Simulation summary

Task: estimate the DFT-r2SCAN result for Mn diffusion along the coincidence interface between Ru (0001) and the Ti-terminated (111) face of TiN (coincidence-site match of 16:13 surface cells, θ = 13.9°, TiN strain 0.3%, 0.3%) (remark: this method missed its lab check; an idealized interface).
Answer: migration barrier of the pair of substitutional Mn and a vacancy on Ru sites (along [2-1-10]) 2.41 eV, migration barrier of the pair of substitutional Mn and a vacancy on Ru sites (along [01-10]) 2.41 eV, migration barrier of the Mn interstitial or interstitialcy (along [2-1-10]) 1.45 eV and migration barrier of the Mn interstitial or interstitialcy (along [01-10]) 1.45 eV